DFT results

We ran vdW-DF-C09 on NbPBr (space group P-6m2) (remark: doubtful: it includes the strain energy of another functional's geometry) and found that its formation energy is -0.58 eV per atom.
When hcp Pd (space group P63/mmc) is calculated with rev-vdW-DF2 (remark: doubtful: the average over energy may be far from the value at the Fermi level itself, and can even change the other way), the average DOS within approximately ±0.2 eV of the Fermi level is 2.341 states/eV per atom.
We ran MACE-MPA-0 (machine-learned potential) on Hf2NbTiO8 (space group P-42m) (+1.6% uniaxial deformation along [001]) and found that its atomic volume is 10.9 Å^3/atom.
We ran HSE on GeSi2O6 (space group C2) and found that its computed Eg^dir is 6.695 eV.
When Pt4S3Se5 (space group P3m1) is calculated with GGA-PBE (remark: doubtful: it includes the strain energy of another functional's geometry), the formation energy is -0.35 eV per atom.
We ran GGA-PBEsol on FeNi3B4 (space group Pm) and found that its shortest bond length from B to its first coordination sphere is 1.781 Å and its longest center-to-vertex distance in the B coordination polyhedron is 1.811 Å.
We ran HSE on a sheet of CdCl2 (+1% biaxial strain in its plane) and found that its computed E_gap is 5.50 eV.
When HfSnS4 (space group P21/c) is calculated with PET-OMat-S (machine-learned potential) (remark: without LO-TO splitting), the maximum zone-center phonon frequency (no LO-TO splitting) is 374 cm-1.
When HfMo2Cr (space group P2/m) (under +3.38% shear between [010] and [100]) is calculated with r²SCAN, the average DOS within approximately ±0.2 eV of the Fermi level is 0.817 states/eV per atom and the mean Fermi velocity ⟨vF⟩ is 4.520 10⁵ m/s.
We ran HSE06@PBE on NaRb3H4 (space group Pmmm) (Pmmm order) and found that its computed E_gap is 3.32 eV.
In the lab, V (Im-3m) shows a plasma energy of 4.92 eV (from infrared Drude fit, optical). When V (space group Im-3m) is calculated with r²SCAN, the average DOS within approximately ±0.2 eV of the Fermi level is 1.673 states/eV per atom, the mean Fermi velocity ⟨vF⟩ is 4.124 10⁵ m/s, the Drude plasma energy ħω_p averaged over directions is 8.219 eV and the orientation-averaged ρλ product is 3.506 10⁻¹⁶ Ω m².
When CoPdB (space group Fmmm) (with the lattice vectors of CoNiB) is calculated with GGA-PBEsol, the net magnetization is 0.13 μB/atom.
When As2Se3 (space group C2/m) is calculated with PET-OMAD-S+D3(BJ) (machine-learned potential), the min. optical phonon freq. at Γ (imag. as negative) is 60.68 cm-1.
We ran GGA-PBE on NaCl-type ZrS and found that its stiffness matrix element C44 is 27.51 GPa.
When Pb2SnS2Se (space group Imm2) (+2% uniaxial deformation along [100]) is calculated with GGA-PBEsol, the longest center-to-vertex distance in the Pb coordination polyhedron is 3.064 Å and the mean ε_trans is -0.640 %.
We ran LDA on HfTiS4 (space group P-3m1) (+2% (0001) biaxial strain, out-of-plane dimension fixed) and found that its E_strained − E_unstrained is 7.527 meV/atom and its half-trace of the in-plane stress tensor (compression negative) is 3.388 GPa.